| compound | symmetry | case | functional | remark | result |
|---|---|---|---|---|---|
| Zn2SeS | P3m1 | - | r²SCAN | signs depend on the cell's orientation | ionic Pockels coefficient r33 0.25 pm/V; ionic Pockels coefficient r13 -0.28 pm/V; ionic Pockels coefficient r51 -0.25 pm/V; ionic Pockels coefficient r22 -0.09 pm/V |
| Ga2O8Si2Sr feldspar | - | - | r²SCAN | - | Sr a-axis RMS displacement at 298 K 0.115 Å; r.m.s. amplitude of vibration of strontium parallel to the b axis at 298 K 0.132 Å; Sr c-axis RMS displacement at 298 K 0.092 Å; Ga a-axis RMS displacement at 298 K 0.081 Å; r.m.s. amplitude of vibration of gallium parallel to the b axis at 298 K 0.088 Å; Ga c-axis RMS displacement at 298 K 0.083 Å |
| SrBiBS4 | C2/m | holes | r2SCAN+SOC | - | S (600 K, doping 1e+18 cm⁻³) 595 μV K⁻¹; S (600 K, doping 1e+19 cm⁻³) 398 μV K⁻¹; S (600 K, doping 1e+20 cm⁻³) 210 μV K⁻¹; S (600 K, doping 1e+21 cm⁻³) 69 μV K⁻¹ |
| CoGeRuO6 | P-31c | - | r2SCAN+U | without LO-TO splitting | top zone-centre optical mode 667 cm-1 |
| Sr2MgMoO6 | C2/m | - | r²SCAN | has imaginary modes | most negative phonon frequency -27 cm-1; maximum phonon frequency 823 cm-1 |
| Cu2MgSnTe4 | I-42m | holes | HSE06+SOC | - | peak relaxation-time-normalized power factor at 300 K 5.2 ×10¹⁰ W/(m K² s); peak relaxation-time-normalized power factor at 600 K 17 ×10¹⁰ W/(m K² s); peak relaxation-time-normalized power factor at 900 K 33 ×10¹⁰ W/(m K² s) |
| bridgmanite (MgO3Si) | Pnma | - | r²SCAN | - | Mg RMS displacement per axis at 298 K 0.070 Å; Si RMS displacement per axis at 298 K 0.049 Å; O RMS displacement per axis at 298 K 0.059 Å |
| C8H20BNaO4 | P21212 | - | r2SCAN+rVV10 and r2SCAN | - | elastic constant C11 10.5 GPa; elastic constant C12 7.6 GPa; elastic constant C13 5.5 GPa; elastic constant C22 14.5 GPa; elastic constant C23 5.7 GPa; elastic constant C33 37.4 GPa |